Computed values

| formula | system | theory | remark | average length of the bonds undergoing the stretching vibration [Å] |
|---|---|---|---|---|
| α-cristobalite SiO$_{2}$(101) slab bearing 4.9 single silanols (≡Si-OH) per square nanometer of surface | band of the antisymmetric C-H stretch of CH2 bonded to two C (mixed with the antisymmetric C-H stretch of CH3 bonded to C; one mode per cell) at the reacting site after the step O-H* + Si(nPr)(OMe)3 → O-Si(nPr)(OMe)2* + MeOH, 1.6 nm² surface cell | rev-vdW-DF2 | the product may have lower forms | 1.104 |
| Si(100)-(2×1), with one H on each dimer atom | band of the antisymmetric C-H stretch of CH3 bonded to O (the higher in wavenumber of 2 such; 2 modes per cell) at the reacting site after the step Si-H* + Si(nPr)(OMe)3 → Si-Si(nPr)(OMe)2* + MeOH, 1.2 nm² cell | rev-vdW-DF2 | the product may have lower forms | 1.101 |